Computed values

## KCa(NH2)3 (100) surface in No. 14, terminated by a half layer of H over a half layer of H and N
r²SCAN results
outward displacement of the outermost H atoms relative to the slab centre: -0.07 Å

## monoclinic CsSnCl3 (010) surface, terminated by a half layer of Cs over SnCl
r2SCAN+rVV10 results
outward displacement of the outermost Cs atoms relative to the slab centre: -0.29 Å

## Sr3CrN3 (10-11) surface in No. 176, terminated by Sr over Sr and N
r²SCAN results
outward displacement of the outermost Sr atoms relative to the slab centre: -0.14 Å

## MoSi2-type Zr2Cu (110) surface, terminated by Zr2Cu over Zr2Cu
r²SCAN results
outward displacement of the outermost Cu atoms relative to the slab centre: -0.17 Å
outward displacement of the outermost Zr atoms relative to the slab centre: -0.07 Å

## Ba8IrPtAu2 (001) surface in No. 10, terminated by a half layer of Au over 2 Ba
r²SCAN results
outward displacement of the outermost Au atoms relative to the slab centre: -0.13 Å

## ottemannite Sn2S3 (101) surface, terminated by Sn over a half layer of S and 2 S
r2SCAN+rVV10 results
outward displacement of the outermost Sn atoms relative to the slab centre: -0.14 Å

## Ba2TaO5 (001) surface in No. 62, terminated by Ba over O
r²SCAN results
outward displacement of the outermost Ba atoms relative to the slab centre: -0.24 Å

## Y5Ge3 (10-11) surface in No. 193, terminated by a half layer of Y over Ge, Y, YGe, Y, Ge and 2 Y
r²SCAN results
outward displacement of the outermost Y atoms relative to the slab centre: -0.34 Å

## Zr4GaC3 in P63/mmc, (10-12) surface, ending in half a plane of Zr over C, Ga, half a plane of Zr, ZrC, half a plane of Zr, Zr, 2 C, C, Ga, Zr, half a plane of Zr and ZrC
r²SCAN results
outward displacement of the outermost Zr atoms relative to the slab centre: -0.27 Å

## Zr3Fe2Si3 in Cmcm, (010) surface, ending in 2 Zr over 2 Si
r²SCAN results
outward displacement of the outermost Zr atoms relative to the slab centre: -0.21 Å

## NiP4O11 (010) surface in No. 14, terminated by O over O and O
r2SCAN+U results
outward displacement of the outermost O atoms relative to the slab centre: 0.00 Å

## CuMg2O3 (001) surface in No. 12, terminated by Mg over O
r²SCAN results
outward displacement of the outermost Mg atoms relative to the slab centre: -0.09 Å

## Sc5SiO5 (010) surface in No. 12, terminated by Sc5SiO5 over Sc5SiO5
r²SCAN results
outward displacement of the outermost O atoms relative to the slab centre: -0.25 Å
outward displacement of the outermost Si atoms relative to the slab centre: 0.52 Å

## BiInSe2 (001) surface in No. 12, terminated by a half layer of In over Se
r2SCAN+rVV10 results
outward displacement of the outermost In atoms relative to the slab centre: -1.13 Å

## CaAuAl (001) surface in No. 62, terminated by Ca over Au
r²SCAN results
outward displacement of the outermost Ca atoms relative to the slab centre: 0.02 Å

## GaAlO2 (01-12) surface in No. 166, terminated by O over GaAl
r²SCAN results
outward displacement of the outermost O atoms relative to the slab centre: 0.06 Å